Calculated properties

## m-HfO2 (-101) slab in vacuum (P21/c, 8 cation layers), adsorbate: O as peroxide, atoms added per face per cell: 1, cell area: 35 Å²
r2SCAN+rVV10 results
remark: not checked against measurements
relative change in interlayer spacing from the bulk value for cation layers 1 and 2 (layer 1 at the surface, mean of the two faces): -7.2 %
relative change in interlayer spacing from the bulk value for cation layers 2 and 3 (layer 1 at the surface, mean of the two faces): 2.8 %
relative change in interlayer spacing from the bulk value for cation layers 3 and 4 (layer 1 at the surface, mean of the two faces): 1.0 %
relative change in interlayer spacing from the bulk value for cation layers 4 and 5 (layer 1 at the surface, mean of the two faces): -0.1 %

## free-standing (111) slab of polar orthorhombic (Pca21) ZrO2 with 5 cation layers, polar axis [001], F-substituted surfaces, 4 O per 46 Å² on each face exchanged for 2 F apiece
r2SCAN+rVV10 results
remark: not checked against measurements
cation interlayer relaxation Δd_1,2 vs. bulk (counted from the P+ surface): 3.8 %
cation interlayer relaxation Δd_2,3 vs. bulk (counted from the P+ surface): 0.6 %
cation interlayer relaxation Δd_3,4 vs. bulk (counted from the P+ surface): 0.7 %
cation interlayer relaxation Δd_4,5 vs. bulk (counted from the P+ surface): 9.5 %

## m-Hf0.5Zr0.5O2 (010) slab in vacuum (P21/c, 6 cation layers), layered Hf/Zr ordering, 2 adsorbed HF per face, 27 Å² surface cell
r2SCAN+rVV10 results
remark: not checked against measurements
relative change in interlayer spacing from the bulk value for cation layers 1 and 2 (layer 1 at the surface, mean of the two faces): 0.1 %
relative change in interlayer spacing from the bulk value for cation layers 2 and 3 (layer 1 at the surface, mean of the two faces): 0.2 %
relative change in interlayer spacing from the bulk value for cation layers 3 and 4 (layer 1 at the surface, mean of the two faces): 0.0 %

## freestanding anatase-phase (I41/amd) TiO2 nanosheet with (101) faces and 4 cation layers, biaxially strained by +2%, no adsorbates
r2SCAN+rVV10 results
remark: this method missed its lab check
relative change in interlayer spacing from the bulk value for cation layers 1 and 2 (layer 1 at the surface, mean of the two faces): 0.4 %
relative change in interlayer spacing from the bulk value for cation layers 2 and 3 (layer 1 at the surface, mean of the two faces): -0.4 %